Crystal	Symmetry	Theory	Atomic volume [A^3/atom]
CoRhZrTe6	P-31c	r2SCAN+rVV10	27.0
LaAsSe	Pnma	r2SCAN+rVV10	25.5